Calculated properties

Calculations on NiBi in P63/mmc (on the lattice of NiSb) with GGA-PBE yield a mean density of states in a window of roughly ±0.2 eV centred on E<sub>F</sub> of 0.559 states/eV per atom, an avg. Fermi velocity v<sub>F</sub> of 6.667 10⁵ m/s and a maximum site-projected spin moment of 0.000 μB.
With WC, we obtain for Mn<sub>2</sub>AuAl in Pmmm (+1.5% biaxial strain in the (001) plane) a mean density of states in a window of roughly ±0.2 eV centred on E<sub>F</sub> of 0.799 states/eV per atom, an avg. Fermi velocity v<sub>F</sub> of 3.118 10⁵ m/s, a DOS spin polarization near E<sub>F</sub> of -44.21 % and a maximum site-projected spin moment of 2.885 μB.
With GGA-PBE, we obtain for RhNiAl2 in C2/m a mean density of states in a window of roughly ±0.2 eV centred on E<sub>F</sub> of 0.577 states/eV per atom and an avg. Fermi velocity v<sub>F</sub> of 4.322 10⁵ m/s.
Calculations on Mn<sub>2</sub>PCl in P3m1 (spins alternating (11-20) planes) with GGA-PBEsol yield a mean density of states in a window of roughly ±0.2 eV centred on E<sub>F</sub> of 0.598 states/eV per atom, a maximum site-projected spin moment of 3.286 μB and an energy referenced to the solution from a ferromagnetic initial guess of -121.6 meV per Mn atom.
Calculations on TiHI in P6<sub>3</sub>/mmc with LDA yield a mean density of states in a window of roughly ±0.2 eV centred on E<sub>F</sub> of 1.183 states/eV per atom and a maximum site-projected spin moment of 0.000 μB.
With GGA-PBE, we obtain for MnSb in P6<sub>3</sub>/mmc a mean density of states in a window of roughly ±0.2 eV centred on E<sub>F</sub> of 0.601 states/eV per atom, a DOS spin polarization near E<sub>F</sub> of -5.81 % and a maximum site-projected spin moment of 3.241 μB. Measurements on it find an ordered moment of 3.3 μB (NiAs type, powder, for Mn, 293 K, magnetic form factor extrapolated to zero scattering vector, neutron diffraction).
With BLYP, we obtain for L12 AgAu3 in Pm-3m a mean density of states in a window of roughly ±0.2 eV centred on E<sub>F</sub> of 0.299 states/eV per atom and an avg. Fermi velocity v<sub>F</sub> of 10.42 10⁵ m/s.
With LDA, we obtain for a 2D form of WNbS<sub>3</sub>Se (+0.75% uniaxial strain in its plane, at right angles to a shortest lattice vector) a mean density of states in a window of roughly ±0.2 eV centred on E<sub>F</sub> of 0.522 states/eV per atom.
Calculations on CsCl-type LiAg in Pm-3m with GGA-PBE yield a mean density of states in a window of roughly ±0.2 eV centred on E<sub>F</sub> of 0.300 states/eV per atom.
With WC, we obtain for MnFePd<sub>2</sub> in P4/mmm (remark: not the ground state) a mean density of states in a window of roughly ±0.2 eV centred on E<sub>F</sub> of 1.072 states/eV per atom, an avg. Fermi velocity v<sub>F</sub> of 3.063 10⁵ m/s, a DOS spin polarization near E<sub>F</sub> of -67.67 % and a maximum site-projected spin moment of 3.696 μB.
With GGA-PBE, we obtain for Sn<sub>2</sub>SbAuS<sub>5</sub> in P3m1 a mean density of states in a window of roughly ±0.2 eV centred on E<sub>F</sub> of 0.510 states/eV per atom.
Calculations on MoPt2-type VNi<sub>2</sub> (+2% uniaxial strain along [100]) with SCAN yield a mean density of states in a window of roughly ±0.2 eV centred on E<sub>F</sub> of 0.844 states/eV per atom and an avg. Fermi velocity v<sub>F</sub> of 3.385 10⁵ m/s.
Calculations on γ′-Cu<sub>3</sub>Al with r²SCAN yield a mean density of states in a window of roughly ±0.2 eV centred on E<sub>F</sub> of 0.307 states/eV per atom.
Calculations on CuSiSb<sub>2</sub> in P4/mmm (at 6 GPa) with AM05 yield a mean density of states in a window of roughly ±0.2 eV centred on E<sub>F</sub> of 0.478 states/eV per atom.
Calculations on BiAlPAs in R3m (on the lattice of InAlPAs) with r²SCAN yield a mean density of states in a window of roughly ±0.2 eV centred on E<sub>F</sub> of 0.259 states/eV per atom.
With revPBE, we obtain for Ti<sub>2</sub>PtNiSi<sub>4</sub> in Pm a mean density of states in a window of roughly ±0.2 eV centred on E<sub>F</sub> of 0.430 states/eV per atom.
Calculations on CoCuSi<sub>4</sub> in R-3m (+1.5% biaxial strain in the (0001) plane) with GGA-PBE yield a mean density of states in a window of roughly ±0.2 eV centred on E<sub>F</sub> of 0.292 states/eV per atom, an E(ε) − E(0) of 4.919 meV atom⁻¹ and an average in-plane normal stress (+ tensile, − compressive) of 3.629 GPa.
With GGA-PBE, we obtain for Cu3Al5 in Pm (+2% uniaxial strain along [100]) a mean density of states in a window of roughly ±0.2 eV centred on E<sub>F</sub> of 0.316 states/eV per atom and a longitudinal stress in uniaxial tension (+) or compression (−) of 2.316 GPa.
Calculations on Pt<sub>2</sub>NiSi<sub>6</sub> in P-3m1 with LDA yield a mean density of states in a window of roughly ±0.2 eV centred on E<sub>F</sub> of 0.291 states/eV per atom.
With revPBE, we obtain for PdNi<sub>6</sub> in Immm (+0.8% biaxial strain in the (010) plane) a mean density of states in a window of roughly ±0.2 eV centred on E<sub>F</sub> of 1.599 states/eV per atom, a DOS spin polarization near E<sub>F</sub> of -80.93 % and a maximum site-projected spin moment of 0.691 μB.
With r²SCAN, we obtain for Li<sub>2</sub>AgTaO<sub>4</sub> in P-6m2 a mean density of states in a window of roughly ±0.2 eV centred on E<sub>F</sub> of 0.182 states/eV per atom.
Calculations on TiNbO4 in Cmmm (+3% biaxial strain in the (001) plane, other dimensions held) with GGA-PBEsol yield a mean density of states in a window of roughly ±0.2 eV centred on E<sub>F</sub> of 0.565 states/eV per atom, an E(ε) − E(0) of 29.38 meV atom⁻¹ and an average in-plane normal stress (+ tensile, − compressive) of 13.13 GPa.
With r²SCAN, we obtain for WReS<sub>3</sub>Se in P3m1 a mean density of states in a window of roughly ±0.2 eV centred on E<sub>F</sub> of 0.349 states/eV per atom, a DOS spin polarization near E<sub>F</sub> of 64.23 % and a maximum site-projected spin moment of 0.639 μB.
With vdW-DF-cx, we obtain for InSnPBr in R3m a mean density of states in a window of roughly ±0.2 eV centred on E<sub>F</sub> of 0.459 states/eV per atom and an avg. Fermi velocity v<sub>F</sub> of 4.908 10⁵ m/s.